Simulation summary

formula & space group & theory & remark & result & measured \\
\hline
V$_6$NS$_2$ & C2/m, monoclinic & r²SCAN & - & formation energy per atom -0.81 eV/atom & - \\
Ba$_2$InSbS$_5$ & Cmc2$_1$, orthorhombic & r²SCAN+rVV10 & - & effective mass of electrons 0.46 m_0 & - \\
C$_{15}$H$_{14}$O$_2$ & P$\bar{1}$, triclinic & r²SCAN+rVV10 & - & distance to the convex hull 158 meV per atom; cohesive energy of the solid 5.12 eV/atom; calculated density 1.34 g/cm^3 & - \\
PtHg$_4$ & Im$\bar{3}$m, cubic & r²SCAN & - & formation energy per atom -0.15 eV/atom & formation enthalpy = -9.1 kcal/mol \\
MnPt$_2$Au & P4/mmm, tetragonal & r²SCAN & - & zz component of the Mn electric-field-gradient tensor in its principal axis system -1.04 ×10²¹ V/m²; EFG asymmetry parameter η at the Mn site 0.00; absolute value of the nuclear quadrupole coupling constant of manganese 8.27 MHz; highest Mn NQR frequency 2.48 MHz & - \\
Zr3Co8Ga & R3m & r²SCAN & - & density of states at the Fermi level 0.98 per eV per atom & - \\
PbCdMnCl$_6$ & P$\bar{3}$1c, trigonal & r²SCAN+U+rVV10 & - & shortest Mn–Cl bond length 2.54 Å; shortest Cd–Cl bond length 2.62 Å; shortest Pb–Cl bond length 2.89 Å & - \\
Ag$_6$MnGeS$_8$ & F$\bar{4}$3m, cubic & r²SCAN & - & elastic shear modulus 12.9 GPa; Young's modulus 36.2 GPa; Poisson's ratio 0.40; calculated density 4.86 g/cm^3; bulk modulus B 61.3 GPa; universal anisotropy factor A$_U$ 0.32 & - \\
Sc2IrZn & P4/mmm & r²SCAN & - & volume 17.5 A^3/atom & - \\
ZrZn2Sb & I-4m2 & r²SCAN & metallic, and in good metals electrons carry most of the heat & Wiedemann–Franz estimate of κ$_e$ at T = 300 K 27 W/mK; bulk modulus divided by modulus of rigidity 1.56; longitudinal wave speed c$_L$ 4.93 km s⁻¹; sound velocity v$_T$ (shear mode) 2.90 km s⁻¹; mean acoustic wave velocity 3.21 km s⁻¹; Debye temperature T$_D$ 361 K; minimum lattice thermal conductivity 0.85 W/mK & - \\
La$_{12}$Ga$_5$Sn & Immm, orthorhombic & r²SCAN & - & ρλ product along the least favorable axis 70.6 ×10⁻¹⁶ Ω m² & - \\
dipotassium imidodisulfate & C2/c, monoclinic & r²SCAN & - & zz component of the S electric-field-gradient tensor in its principal axis system 4.87 ×10²¹ V/m²; EFG asymmetry parameter η at the S site 0.18; absolute value of the nuclear quadrupole coupling constant of sulfur 8.18 MHz; highest S NQR frequency 4.11 MHz & - \\
BaAg$_2$ & P6/mmm, hexagonal & r²SCAN & - & formation energy per atom -0.29 eV/atom & - \\
Sr$_2$AcTaN$_4$ & Pmn2$_1$, orthorhombic & r²SCAN shifted to the HSE06 gap & - & refractive index at 589 nm for light polarized along a 2.45; real part of the refractive index for E ∥ b at 589 nm 2.40; refractive index for 589 nm light polarised parallel to the c-axis 2.39 & - \\
Ti$_2$FeNi$_9$ & P4/mmm, tetragonal & r²SCAN & - & mean atoms-in-molecules (AIM) charge on Ti 1.45 e; mean atoms-in-molecules (AIM) charge on Fe 0.55 e; mean atoms-in-molecules (AIM) charge on Ni -0.38 e & - \\
Cs$_4$BiPa$_3$O$_{12}$ & Im$\bar{3}$m, cubic & r²SCAN shifted to the HSE06 gap & - & static refractive index n(0) 2.17; clamped-ion dielectric permittivity ε(∞) 4.70; 589 nm refractive index 2.29; direct-transition absorption onset at α = 1 × 10⁴ cm⁻¹ 2.64 eV; calculated optical absorption onset relative to E$_g$ 0.37 eV; direct-transition absorption onset at α = 10 × 10⁴ cm⁻¹ 2.93 eV & - \\
BaPd$_2$Au$_3$ & P6/mmm, hexagonal & r²SCAN & - & D(E$_F$) with spin-orbit interaction 0.27 per eV per atom & - \\
Sr$_3$Pd$_2$Ge$_3$ & Cmcm, orthorhombic & r²SCAN & - & L* (CIELAB colour) 73; CIELAB red-green coordinate a* 1; CIE 1976 b* coordinate 3; C* (CIELAB color) 3 & - \\
Ba$_2$Zn$_2$In & C2/m, monoclinic & r²SCAN & - & imaginary part of the interband dielectric function at 3 eV 10; imaginary part of the interband dielectric function at 5 eV 3.6 & - \\
SrMgAl2Ge2 & P-3m1 & r²SCAN & - & imaginary part of the interband dielectric function at 0.5 eV 43; imaginary part of the interband dielectric function at 0.75 eV 24; imaginary part of the interband dielectric function at 1 eV 19; imaginary part of the interband dielectric function at 1.25 eV 13; imaginary part of the interband dielectric function at 1.5 eV 20; imaginary part of the interband dielectric function at 2 eV 23 & - \\
LaGaSi & P3m1, trigonal & r²SCAN & - & volume 22.6 A^3/atom & - \\
TlAgFe2Br8 & C2/m & r²SCAN+U+rVV10 shifted to the HSE06 gap & - & n(589 nm) at 31° from c 2.27; refractive index n at 51° from [100] (λ = 589 nm) 2.35; index of refraction at 33° to the b-axis for a wavelength of 589 nm 2.36 & - \\
NiPt$_2$O$_2$(AsO$_4$) & C2/c, monoclinic & HSE06 & - & magnitude of the largest Ni magnetic moment within atomic spheres 1.65 Bohr magnetons; magnitude of the largest O magnetic moment within atomic spheres 0.15 Bohr magnetons & - \\
Er(NO$_3$)$_3$ & P2$_1$/c, monoclinic & HSE06 & 4f levels left out & calculated direct band gap 5.35 eV & - \\